The reaction F* + H* → HF(g) (recombinative desorption) at the two atoms of one dimer (Ge-F and Ge-H) on Ge(001)-(2×1):Cl surface, apart from the reacting sites (2.56 nm² cell) was studied in transition-state theory on RPBE//r2SCAN+rVV10 (remark: r2SCAN+rVV10 missed its lab check on barriers), where its log10 of the rate constant of crossing the barrier in s⁻¹ (300 °C) equals -0.1, its log10 of the rate constant of crossing the barrier in s⁻¹ (400 °C) equals 1.9 and its log10 of the rate constant of crossing the barrier in s⁻¹ (500 °C) equals 3.3.

The reaction O-SiMeCl2* + NH3 → O-SiMeCl(NH2)* + HCl (co-reactant's ligand exchange; following O-H* + SiMeCl3 → O-SiMeCl2* + HCl; the grafted Si is bonded to one O of the surface) on (101) surface of α-cristobalite SiO2 with 4.9 Q³ silanols per nm² (1.63 nm² cell) was studied in transition-state theory on RPBE//r2SCAN+rVV10 (remark: r2SCAN+rVV10 missed its lab check on barriers), where its log10 of the rate constant of crossing the barrier in s⁻¹ (from the adsorbed state, 300 °C) equals 1.4 and its log10 of the rate constant of crossing the barrier in s⁻¹ (from the adsorbed state, 400 °C) equals 2.8.

The etch step (*Si)SiBr3 + Br(g) → *Si• + SiBr4(g) (Br• breaking the last Si-Si back bond; once the site has reacted with 2 HBr) on (2×1)-reconstructed Si(100) carrying one H on every dimer atom (1.18 nm² cell) was studied in transition-state theory on HSE06-D3(BJ)//r2SCAN+rVV10 (remark: this method missed its lab check on barriers; a barrierless path may exist; its electronic state is in doubt; semilocal DFT tends to lower or remove radicals' barriers; the path was followed in a higher electronic state), where its log10 of the rate constant of crossing the barrier in s⁻¹ (from the adsorbed state, 25 °C) equals -2.4, its log10 of the rate constant of crossing the barrier in s⁻¹ (from the adsorbed state, 250 °C) equals 3.9 and its log10 of the rate constant of crossing the barrier in s⁻¹ (from the adsorbed state, 600 °C) equals 7.2.

The reaction N-H* + Sn(tBu)(NMe2)3 → N-Sn(tBu)(NMe2)2* + HNMe2 (first ligand exchange) on β-phase Si3N4(0001) at coverages of 6.0 NH2 nm⁻² and 6.0 NH nm⁻² (1.50 nm² cell) was studied in transition-state theory on HSE06-D3(BJ)//r2SCAN+rVV10 (remark: r2SCAN+rVV10 missed its lab check on barriers), where its log10 of the rate constant of crossing the barrier in s⁻¹ (from the adsorbed state, 100 °C) equals -3.6, its log10 of the rate constant of crossing the barrier in s⁻¹ (from the adsorbed state, 200 °C) equals -0.1, its log10 of the rate constant of crossing the barrier in s⁻¹ (from the adsorbed state, 300 °C) equals 2.2 and its log10 of the rate constant of crossing the barrier in s⁻¹ (from the adsorbed state, 400 °C) equals 3.8.

Within transition-state theory on rev-vdW-DF2//r2SCAN+rVV10, the etch step *OH + *OH → *O + H2O(g) (H2O forming from OH and a neighbouring OH; once the site has reacted with 2 HF) on bare rutile SnO2(110) (1.29 nm² cell) (remark: not checked against measurements; sensitive to the slab's thickness; the initial surface may have a lower form; the products lie above the transition state) is found to have a log10 of the rate constant of crossing the barrier in s⁻¹ (25 °C) of -21.0, a log10 of the rate constant of crossing the barrier in s⁻¹ (250 °C) of -6.2 and a log10 of the rate constant of crossing the barrier in s⁻¹ (600 °C) of 1.7.

The etch step *OH + *OH → *O + H2O(g) (H2O forming from OH and a neighbouring OH; once the site has reacted with 2 HBr) on clean (001)-oriented slab of monoclinic WO3 (1.08 nm² cell) was studied in transition-state theory on HSE06-D3(BJ)//r2SCAN+rVV10 (remark: not checked against measurements; the initial surface may have a lower form), where its log10 of the rate constant of crossing the barrier in s⁻¹ (25 °C) equals 1.6, its log10 of the rate constant of crossing the barrier in s⁻¹ (250 °C) equals 6.6 and its log10 of the rate constant of crossing the barrier in s⁻¹ (600 °C) equals 9.3.

Within transition-state theory on r2SCAN+rVV10, the reaction N2H4(g) → NH2* + NH2* (dissociative adsorption; NH2 goes to the Al adatom and NH2 to the Al rest atom) at an adatom and the nearest rest atom (bare Al and bare Al) on AlN (0001) surface, 2×2, Al adatoms, otherwise adsorbate-free (1.00 nm² cell) (remark: this method missed its lab check on barriers; an electron probably moves on adsorption; the surface has already gained unpaired spins) is found to have a log10 of the rate constant of crossing the barrier in s⁻¹ (from the adsorbed state, 1100 °C) of 11.2, a log10 of the rate constant of crossing the barrier in s⁻¹ (from the adsorbed state, 1350 °C) of 11.6 and a log10 of the rate constant of crossing the barrier in s⁻¹ (from the adsorbed state, 1600 °C) of 11.9.

Within transition-state theory on HSE06-D3(BJ)//r2SCAN+rVV10, the reaction PH2* + H* → PH* + H2(g) (elimination from an adsorbed fragment; the group's H leaves with the other site's H) at two bonded surface atoms (Ge-PH2 and Ge-H) on otherwise H-terminated Si(110) (1.25 nm² cell) (remark: not checked against measurements) is found to have a log10 of the rate constant of crossing the barrier in s⁻¹ (400 °C) of -1.7, a log10 of the rate constant of crossing the barrier in s⁻¹ (600 °C) of 2.0, a log10 of the rate constant of crossing the barrier in s⁻¹ (800 °C) of 4.3 and a log10 of the rate constant of crossing the barrier in s⁻¹ (1000 °C) of 5.9.

The reaction S-H* + ZnEt2 → S-ZnEt* + C2H6 (first ligand exchange) on zinc-blende ZnS(110) bearing a full H2S layer (one per top Zn) that is one-third dissociated to SH and H (1.22 nm² cell) was studied in transition-state theory on rev-vdW-DF2//r2SCAN+rVV10 (remark: r2SCAN+rVV10 missed its lab check on barriers; the reference surface relaxed to a lower form), where its log10 of the rate constant of crossing the barrier in s⁻¹ (from the adsorbed state, 100 °C) equals 8.9, its log10 of the rate constant of crossing the barrier in s⁻¹ (from the adsorbed state, 200 °C) equals 9.6, its log10 of the rate constant of crossing the barrier in s⁻¹ (from the adsorbed state, 300 °C) equals 10.1 and its log10 of the rate constant of crossing the barrier in s⁻¹ (from the adsorbed state, 400 °C) equals 10.4.

The etch step *Ni + *Br → NiBr(g) (the Ni is an adatom, and takes Br from the terrace) on NiAl(110) with 1.1 Br per nm² on its terrace (0.92 nm² cell) was studied in transition-state theory on r2SCAN+rVV10 (remark: not checked against measurements; another form of the site takes a further ligand with no barrier; the products lie above the transition state), where its log10 of the rate constant of crossing the barrier in s⁻¹ (25 °C) equals 11.2, its log10 of the rate constant of crossing the barrier in s⁻¹ (250 °C) equals 11.7 and its log10 of the rate constant of crossing the barrier in s⁻¹ (600 °C) equals 12.0.

Within transition-state theory on HSE06-D3(BJ)//r2SCAN+rVV10, the reaction O-GaEt2* + H2O2 → O-GaEt(OEt)* + H2O (oxidant's insertion; following O-H* + GaEt3 → O-GaEt2* + C2H6; the grafted Ga is bonded to one O and one OH of the surface) on hydroxylated beta-Ga2O3 (010) surface with 5.8 terminal and 5.8 bridging OH groups per square nanometre (1.37 nm² cell) (remark: not checked against measurements; a higher saddle may lie on the way; a lower path may exist; a structure isn't fully relaxed; the barrier may be largely the molecule's release from another site) is found to have a log10 of the rate constant of crossing the barrier in s⁻¹ (from the adsorbed state, 400 °C) of 0.7.

Within transition-state theory on HSE06-D3(BJ)//r2SCAN+rVV10, the reaction B(C2H5)3(g) → B(C2H5)2* + C2H5* (dissociative adsorption; B(C2H5)2 goes to the Ga adatom and C2H5 to the Ga rest atom) at an adatom and the nearest rest atom (bare Ga and bare Ga) on GaN (0001) surface, 2×2, Ga adatoms, otherwise adsorbate-free (1.05 nm² cell) (remark: r2SCAN+rVV10 missed its lab check on barriers) is found to have a log10 of the rate constant of crossing the barrier in s⁻¹ (from the adsorbed state, 700 °C) of 9.6, a log10 of the rate constant of crossing the barrier in s⁻¹ (from the adsorbed state, 900 °C) of 10.3 and a log10 of the rate constant of crossing the barrier in s⁻¹ (from the adsorbed state, 1100 °C) of 10.7.